Computed values

When amorphous GeSbSe (atomic ratio Ge:Sb:Se = 36:28:36) is calculated with r2SCAN+rVV10 (remark: a learned potential made the glass), the volumetric mass density is 5.255 g cm⁻³, the Young modulus is 34.233 GPa, the mean coordination number (MCN) is 3.050, the average distance between bonded atoms is 2.588 Å and the ΔE_f is -0.039 eV/atom. When a fluorine interstitial in amorphous Al2MgO4 is calculated with HSE (remark: this method missed its lab check; a learned potential made the glass), the std. dev. over sites, vertical level vs. VBM, 0 → -1 is 0.54 eV.